First-principles data

TiTaSi (space group No. 70) by r²SCAN => net spin moment 0.0 μ_B/atom